DFT results

r2SCAN+rVV10 gives the reaction O-H* + ZrCp(NMe2)3 → O-Zr(C5H5)(NMe2)2* + HNMe2 (ZrCp(NMe2)3 = (cyclopentadienyl)tris(dimethylamido)zirconium) at a full inhibitor layer of (dimethylamino)trimethylsilane (bound by SiMe3(NMe2) + H* → SiC3H9* + C2H7N; 2.5 per nm²) on amorphous HfO2 with 6.7 OH/nm² (A = 1.19 nm² per cell) (remark: a surface atom is drawn up, over an unknown barrier; an unconfirmed saddle; one patch of a glass that a learned potential made) a reacting H-N distance at the transition state of 1.51 Å, a reacting Zr-O distance at the transition state of 2.37 Å, a reacting O-H distance at the transition state of 1.06 Å and a reacting Zr-N distance at the transition state of 2.24 Å.